one F atom replacing one O atom in amorphous In-Zn oxide (In:Zn atomic ratio 5:1), O site, original bond lengths 1.90 Å (Zn), 2.09 Å (In), 2.22 Å (In), Fermi energy at the CBM, relative to ½F2 and ½O2 by HSE06 (relaxed in HSE06) (remark: a learned potential made the glass; not checked against measurements; one site in one model) → E_form, charge state +1 -1.99 eV
zinc-blende BP, Al interstitial, q = +3, defect density 1×10²⁰ cm⁻³, RTA at 300 K, without phonon-carrier scattering by r2SCAN + T-matrix and Boltzmann transport (remark: this method missed its lab check on dopants that give free carriers) → phonon frequency f_50 at 50% of the accumulated κph 3.9 THz, mean free path below which phonons carry 50% of the heat 840 nm
hydroxylated α-Al2O3(0001) surface (15.3 bridging OH/nm²), etch step *Al + *OH + HF(g) + NH3(g) → *Al-F + H2O(g) + NH3(g) (HF turning OH into H2O, with NH3 as the proton's relay), A = 1.37 nm² per surface cell by ωB97M-V//r2SCAN+rVV10 (remark: not checked against measurements; a lower path may exist; a surface atom is also pulled from its site) → activation barrier relative to the adsorbed state 1.62 eV, transition-state energy relative to the separated reactants 0.46 eV, backward barrier from an intermediate 0.33 eV
amorphous HfO2 with 6.7 OH per nm², H2O adsorbed on a full inhibitor layer of chlorotrimethylsilane (bound by SiMe3Cl + H* → SiC3H9* + HCl; 2.5 per nm²), 1.19 nm² cell by transition-state theory on HSE06-D3(BJ)//r2SCAN+rVV10 (remark: r2SCAN+rVV10 missed its lab check on layers' densities and losses; one patch of a glass that a learned potential made) → activation energy of non-dissociative desorption at 250 °C (Arrhenius) 0.78 eV, log10 of the rate coefficient for molecular desorption in s⁻¹ at 150 °C 7.3, log10 of the rate coefficient for molecular desorption in s⁻¹ at 250 °C 9.1, log10 of the rate coefficient for molecular desorption in s⁻¹ at 350 °C 10.2, log10 of the rate coefficient for molecular desorption in s⁻¹ at 450 °C 11.1
clean TiN(100), reaction Hf(NMe2)4 → C8H23HfN4* + H* (by C-H scission, on the surface's metal atoms; Hf(NMe2)4 = tetrakis(dimethylamido)hafnium) at a full inhibitor layer of butylphosphonic acid (bound by BuPO3H2 → PC4H10O3* + ½ H2; 5.6 per nm²), slab cell with a surface area of 1.78 nm² by rev-vdW-DF2//r2SCAN+rVV10 (remark: not checked against measurements; a surface atom is drawn up, over an unknown barrier; from a constrained structure, not a true saddle; its electronic state is in doubt) → transition-state energy relative to the separated reactants 9.35 eV, activation energy from the adsorbed state 9.83 eV, increase in TS energy caused by the inhibitor, relative to the uninhibited surface, each at its best site 10.85 eV
wurtzite AlN (P63mc), vacancy on the Al sublattice complexed with the H interstitial, charge +1, spin 3/2, about Cs symmetry, nucleus: Al with 4 N at 1.87 to 1.88 Å, 1.88 Å from the atom with the most spin, mean of 2 alike, the higher in isotropic coupling's size of 2 such by hybrid DFT (HSE06) (remark: a state with opposed spins is lower; the ground state is unsure) → spin density integrated over the atom's Voronoi cell 0.001 electrons, integrated s spin density inside the atomic PAW sphere -0.003 electrons, p-orbital spin population in the atom's PAW sphere -0.005 electrons, integrated d spin density inside the atomic PAW sphere 0.005 electrons
α-cristobalite SiO2(101) with 4.9 single silanols per nm², surface O atom (bonded to H and Si, and to Hf of the adsorbate; level with the adsorbate-free surface's top heavy atom) beside the adsorbed product of the step Hf-O-H* + Hf(NMe2)4 → Hf-O-Hf(NMe2)3* + HNMe2 (earlier: HfCl4 binds at O-H and loses Cl as HCl, then H2O replaces the grafted group's Cl with OH, releasing HCl (three times)), coverage 0.61 per nm² by PBEsol ΔSCF on r2SCAN+rVV10 geometries (remark: its lab check passed, but had no case like this; the product may have lower forms) → O 1s core ionization energy (relative to the vacuum level of the surface with no adsorbate, calibrated using one experimental peak) 539.33 eV, O 1s BE shift from the substrate signal 1.39 eV
4H-SiC (P63mc), Cl on C's site next to a vacancy of Si, 4H polytype, charge +2, spin 3/2, on the hexagonal site of Si and the quasi-cubic site of C, about Cs symmetry, nucleus: Si with 4 C at 1.85 to 1.89 Å, 1.85 Å from the atom with the most spin, mean of 2 alike by hybrid DFT (HSE06) (remark: a state with opposed spins is lower; the ground state is unsure; the isotropic part lacks core polarization) → ²⁹Si principal hyperfine coupling constant (smallest in magnitude) 10.8 MHz, middle principal silicon-29 HFC value by magnitude 10.9 MHz, largest-magnitude principal value of the ²⁹Si hyperfine tensor 11.2 MHz
hydrogen transfer from adsorbed CH3OH to the Si-terminated (10-11) surface of hexagonal MoSi2 to form adsorbed CH2OH by optB88-vdW//rev-vdW-DF2 (remark: not checked against measurements; the surface itself rearranges) → ΔEr (each adsorbed species calculated separately) -0.21 eV
CClI⁻ + Cl dissociation channel of electron attachment to an isolated CCl2I molecule by PBE0-D3(BJ)//ωB97X-D3(BJ) (remark: not checked against measurements) → thermodynamic threshold (T = 0 K) 1.17 eV
Ru(10-10) with one Ru atom 0.7 Å below the surface replaced by N, N moves off-site on relaxation by rev-vdW-DF2 (remark: metastable, as the impurity lies lower away from the site) → height of N relative to the top atomic plane of the clean surface 0.44 angstrom, distance of N from the ideal lattice position 1.70 angstrom, minimum N–Ru interatomic distance 1.95 angstrom, N Bader charge -0.84 e, maximum host-atom displacement 0.27 angstrom
aqueous conversion of [Cu(C3H3NS)(H2O)3]⁺ (distorted tetrahedral, singlet, ligand bound by 1 ring N) to [Cu(C3H3NS)(H2O)2]⁺ (T-shaped, singlet, ligand bound by 1 ring N), balanced by liquid water; ligand, in any protonation state: thiazole by PBE0-D3(BJ)/SMD//B3LYP-D4 with no outer waters (remark: not checked against measurements) → ΔG°(25 °C) -8.3 kJ/mol
wurtzite ZnO (P63mc), Al on Zn's site next to N on O's site, charge 0, atom: Al with 1 N at 1.81 Å and 3 O at 1.81 Å, part of the defect by HSE06 ΔSCF on r2SCAN geometries (remark: such values missed their lab check, which had only other elements) → Al 2p XPS chemical shift vs. Al on the Zn site (q = +1) -1.20 eV
YAG (Y3Al5O12) (Ia-3d), W incorporated on the Al sublattice, 16a site, CN = 6 (O), d_avg = 1.92 Å by hybrid DFT (HSE06) → nearest-neighbour W–O distance, charge state +3 1.90 angstrom, W displacement from the ideal lattice site, charge state +3 0.00 angstrom, nearest-neighbour W–O distance, charge state +2 1.92 angstrom, W displacement from the ideal lattice site, charge state +2 0.00 angstrom, nearest-neighbour W–O distance, charge state +1 2.00 angstrom, W displacement from the ideal lattice site, charge state +1 0.00 angstrom
C (Fd-3m), K migration by the interstitial mechanism, path: the lowest for long-range travel, charge +1 by DD-r2SCAN (remark: the same calculation in r2SCAN missed its lab check) → migration volume ΔVm = ∂Em/∂P 2.0 Å^3, strain derivative of the migration barrier for biaxial strain in the (001) plane (tensile positive), minimum over orientations -170 meV/%, strain derivative of the migration barrier for biaxial strain in the (001) plane (tensile positive), maximum over orientations 21 meV/%, smallest signed change in migration barrier per unit tensile strain over all orientations, uniaxial stress along [110] -468 meV/%, highest change in migration barrier per unit tensile strain over all orientations, uniaxial stress along [110] 300 meV/%
the aqueous cleavage of the Ta-O bond of TaO(OH)2-OTaO(OH)2 (a cluster model of Ta2O5) by HCl, 3 further explicit waters, etchant at 1 mol/L, its parts already together, a path on which the metal first binds the new group by ωB97M-V/SMD//B3LYP-D4 (remark: this method missed its lab check; rough, as its top isn't a saddle; the metal has fewer neighbors than in many solids, so may react far more easily than its film; the metal may hold too few waters; ωB97M-V's barriers on metals are below measured ones; forms with a further bridge, which can be much lower, were left out) → free energy of activation ΔG_act (25 °C, max. rise from reactants or any prior minimum) 36.5 kJ/mol, log10 k (Eyring, per bond, k in s⁻¹, 25 °C, 1 M preassociated etchant) 6.4
Si0.5Ge0.5(100)-(2×1), with one H on each dimer atom, etch step (*Ge)2(*SiH)GeH + Cl2(g) → (*Ge)2GeHCl + *SiHCl (Cl2 breaking the Ge-Si dimer bond), 1.22 nm² cell by HSE06-D3(BJ)//r2SCAN+rVV10 with a ωB97M-V cluster correction (remark: not checked against measurements; one random arrangement of the alloy) → pre-reaction adsorption energy, negative for a bound state -0.15 eV, E(product) − E(separated reactants) -3.36 eV
β-Si3N4(0001) with 6.0 OH and 6.0 NH per nm², reaction [C4H12NSi]* + Ru(tmm)(CO)3 → [C4H12NSi]Ru(tmm)(CO)2* + CO (Ru(tmm)(CO)3 = tricarbonyl(trimethylenemethane)ruthenium) at a full inhibitor layer of bis(dimethylamino)dimethylsilane (bound by SiMe2(NMe2)2 + H* → SiC4H12N* + C2H7N; 2.0 per nm²), 1.50 nm² cell, gas at 10 Pa by transition-state theory on HSE06-D3(BJ)//r2SCAN+rVV10 (remark: not checked against measurements; an unconfirmed saddle; the slab has a lower form; with estimated vibrations) → log10 of the site-normalised net rate (s⁻¹) at 150 °C, parallel reactions not considered -19.4, log10 of the site-normalised net rate (s⁻¹) at 250 °C, parallel reactions not considered -15.8, log10 of the site-normalised net rate (s⁻¹) at 350 °C, parallel reactions not considered -13.4
dissociative (e,2e) reaction of gas-phase POCl leading to neutral PCl and the O⁺ ion by r2SCAN-D4//ωB97X-D3(BJ) (remark: not checked against measurements) → thermodynamic threshold (T = 0 K) 20.11 eV
gas-phase reaction BH2N(C(CH3)(NCH3))(CH3) → BH2N(C(CH3)(N))(CH3) + CH3 by a collision-limit estimate on r2SCAN-D4//PBE0-D3(BJ) with Lindemann falloff (remark: not checked against measurements) → log10 of an upper bound on the rate constant in s⁻¹ at 300 °C, in 100 Pa of N2 -8.7
elementary step CCN* → CN* + C* on CoSi(100) with mixed Co/Si termination by harmonic transition-state theory on optB88-vdW//rev-vdW-DF2 (remark: the same calculation in rev-vdW-DF2 missed its lab check on barriers; the surface itself rearranges) → base-10 logarithm of the per-site reverse rate constant in s⁻¹ at 300 °C and unit coverages 4.4
RuAl(110)/FE-ZrO2(001) (Pca2_1)/RuAl(110) junction at zero bias (short circuit), monodomain film of 8 cation layers, abrupt interfaces, RuAl in the CsCl structure strained to match it, cubic fluorite as the nonpolar reference, layer 1 at the tail of the polarization vector by r2SCAN+rVV10 (remark: not checked against measurements) → local cation–anion polar displacement normal to the interface at cation plane 2 0.30 angstrom, local cation–anion polar displacement normal to the interface at cation plane 3 0.31 angstrom, local cation–anion polar displacement normal to the interface at cation plane 4 0.31 angstrom, local cation–anion polar displacement normal to the interface at cation plane 5 0.31 angstrom, local cation–anion polar displacement normal to the interface at cation plane 6 0.32 angstrom, local cation–anion polar displacement normal to the interface at cation plane 7 0.33 angstrom
Ir/1H-WSe2 free-standing monolayer with two adjacent top-face Se monovacancies (one Ir atom), adatom binding site reached from the lower side by r2SCAN+rVV10 → Bader charge on the Ir atom -0.11 e, m_Hirshfeld(Ir) 0.65 μ_B, total spin moment M_tot 1 μ_B, d_min(Ir–Se) 2.33 angstrom, d_min(Ir–W) 2.60 angstrom
interphase boundary between the (110) faces of bcc tungsten and Os2Al3-structure Ru2Al3, stack order bottom → top, 13:3 coincidence-lattice match, strained by at most 2%, twist angle 1° between consecutive crystals' close-packed rows by DFT (r2SCAN) (remark: an idealized interface) → interlayer separation at the W/Ru2Al3 interface, W underneath 2.31 angstrom, shortest cross-interface W-Al distance, bottom W to top Ru2Al3 2.67 angstrom, shortest cross-interface W-Ru distance, bottom W to top Ru2Al3 2.57 angstrom
vacuum-separated Hf0.5Zr0.5O2 (-111) slab containing 6 cation layers and constructed from the monoclinic structure (space group P21/c), Hf and Zr in alternate planes, bare, doped with 1 Si for Hf per 44 Å² cell, dopants in the second cation layer by one-shot HSE06 on r2SCAN+rVV10 orbitals and geometries (remark: not checked against measurements; the k-mesh can miss a band edge) → ionisation potential of the dopant-side surface 7.17 eV, ionisation potential of the surface furthest from the dopants 7.58 eV, electron affinity Eea of the film face nearer the dopant atoms 2.23 eV, electron affinity (EA) at the face farther from the dopants 2.63 eV, calculated band gap (counting any surface states) 4.9 eV
zinc-blende AlAs, Ba incorporated on the Al sublattice by hybrid DFT (HSE06) (remark: not checked against measurements) → acceptor ionization energy (0/1−) 1.16 eV, (0/1−) thermodynamic transition level below the conduction band edge 0.93 eV
Ga2O3 with an amorphous structure, Ga atom (bonded to 4 O at 1.83 to 1.90 Å), pristine, quenched model 4 by r2SCAN with semicore states (remark: such values missed their lab check; a learned potential made the glass) → gallium-71 quadrupolar coupling C_Q 15.0 MHz
MgF2 (110) surface, reaction Mg* + F* + Hacac(g) → Mg(acac)* + HF(g) at a top Mg atom (originally bonded to 5 F), A = 1.58 nm² per surface cell by rev-vdW-DF2//r2SCAN+rVV10 (remark: not checked against measurements) → ΔE_rxn for the ligand-uptake step -0.22 eV
δ-Ga, r²SCAN geometry by PBEsol + Boltzmann transport with a constant mean free path (remark: the same calculation in r2SCAN missed its lab check; the mean Hall coefficient's sign depends on the scattering that is assumed) → ordinary low-field Hall coefficient RH for B ∥ a at 295 K (negative for electrons) 0.170 ×10⁻¹⁰ m³/C, ordinary Hall coefficient R0 in the low-field limit (T = 295 K, H ∥ c, negative for electrons) -0.563 ×10⁻¹⁰ m³/C, ordinary RH at 295 K (low-field limit, directional average, negative if electron-like) -0.074 ×10⁻¹⁰ m³/C
amorphous phase of In-Ga-Zn-O with 5:1:6 cation stoichiometry, Zn atom (neighbours O at 1.95, 1.97, 1.97 and 2.06 Å; H at 1.91 Å; nearest metal Zn at 2.89 Å; 1.91 Å from the defect) at interstitial H (charge 0; as H on metal; nearest metals Zn at 1.8 Å, Zn at 1.9 Å, In at 2.1 Å, Zn at 2.1 Å and In at 3.2 Å) by DFT (r2SCAN) (remark: a learned potential made the glass; the structure isn't a minimum in HSE06; this form is never the stable one in HSE06) → local s spin magnetization inside the PAW sphere -0.005 electrons, p-orbital spin population in the atom's PAW sphere -0.005 electrons, on-site d spin population (PAW sphere) 0.033 electrons
cyclo[C(CHC)CHCHCHCH]_ad → CHCHC(CHC)CHCH_ad on the (111) surface of Ni by RPBE//rev-vdW-DF2 (remark: not checked against measurements) → ΔEr (each adsorbed species calculated separately) 0.88 eV
conversion of adsorbed CH2CH and adsorbed oxygen into adsorbed C2H2 and adsorbed OH on Mo(110) by harmonic transition-state theory on rev-vdW-DF2 (remark: this method missed its lab check on barriers; a lower path, on which other bonds change too, may exist) → log10 of the forward reaction rate per site in s⁻¹ at unit coverages and 200 °C 0.2, log10 of the forward reaction rate per site in s⁻¹ at unit coverages and 300 °C 2.5, log10 of the forward reaction rate per site in s⁻¹ at unit coverages and 400 °C 4.1, base-10 logarithm of the per-site reverse rate constant in s⁻¹ at 300 °C and unit coverages 2.8